Computed values

* TiO$_2$:Hf (rutile, 1 Hf_Ti in 8 f.u.), (110)-oriented film under 0% epitaxial strain, C2/m symmetry, axes of the ideal rutile cell, a ≤ b: r2SCAN+rVV10 (remark: not checked against measurements; for one orientation of the dopants) cell parameter a 4.621 angstrom, cell parameter along the b axis 4.621 angstrom, length of lattice vector c 2.987 angstrom, volume per f.u. 31.88 Å³, max. cell-angle deviation from 90° 0.5 deg
* gaseous Zr(OtBu)4⁺, doublet, cation of: tetrakis(tert-butoxo)zirconium: ωB97X-D3(BJ) min. Zr-O distance (centre to ligand) 1.885 angstrom, maximum Zr–O distance (central atom to ligand) 2.206 angstrom, θ$_{min}$(O–Zr–O) 105 deg, widest angle at zirconium between two Zr–O bonds 113 deg
* gas-phase dissociation HfCl(NMe2) → HfCl + NMe2: B2GP-PLYP-D3(BJ)//ωB97X-D3(BJ) (remark: not checked against measurements; the spin-orbit correction may lower a closed shell slightly too much; spin-contaminated) bond dissociation energy D_0 4.24 eV
* a-Ta$_2$O$_5$ with an OH site density of 4.7 sites/nm², reaction [C4H9O3P]H* + MoCl5 → [C4H9O3P]MoCl4* + HCl at a full inhibitor layer of butylphosphonic acid (bound by BuPO3H2 + OH* → PC4H10O3* + H2O; 4.7 per nm²), less one molecule per cell,, 1.27 nm² slab cell, gas phase at 10 Pa: transition-state theory on r2SCAN+rVV10 (remark: not checked against measurements; from a constrained structure, not a true saddle; one patch of a glass that a learned potential made; the products lie above the transition state; the reference layer relaxed to a lower form; the slab has a lower form; with estimated vibrations) E$_a$(from adsorbed state, 400 °C) in the Arrhenius rate law 0.53 eV, log10(A / s⁻¹) for the reaction from the adsorbed state at 400 °C 13.2, log10 of the forward rate constant from the adsorbed state (s⁻¹) at 400 °C 9.2, base-10 logarithm of the reactive sticking coefficient, 400 °C -0.3
* YRh2Si2 [I4/mmm], (100) top surface, current in that plane and perpendicular to [010], single crystal with fully diffuse surfaces: r2SCAN + a Boltzmann size-effect model (remark: not checked against measurements; its bulk resistivity comes from a calculation that missed its lab check) thin-film resistivity at 295 K and 5 nm thickness 21.1 micro-ohm cm, thin-film resistivity at 295 K and 10 nm thickness 16.4 micro-ohm cm, thin-film resistivity at 295 K and 20 nm thickness 14.1 micro-ohm cm
* gas-phase dissociative ionization e⁻ + MoCpMe(CO) → MoMe(CO) + Cp⁺ + 2 e⁻: B2GP-PLYP-D3(BJ)//ωB97X-D3(BJ) (remark: not checked against measurements; a ground state's spin is unsure) 0 K thermochemical limit for the reaction 12.41 eV
* P substituting for Ir at the Σ3 (111)[1$\bar{1}$0] symmetric tilt grain boundary in IrAl with the CsCl structure, areal solute density 1/0.62 nm⁻²: DFT-r2SCAN (remark: not checked against measurements) segregation energy at the most stable site, relative to a substitutional site in bulk IrAl (negative = favorable segregation) -2.02 eV
* electron-induced loss of a singly charged chlorine cation from gas-phase MoOCl(OH) leaving neutral MoO(OH) and 2 free electrons: ωB97M-V//ωB97X-D3(BJ) (remark: not checked against measurements) 0 K thermochemical limit for the reaction 17.33 eV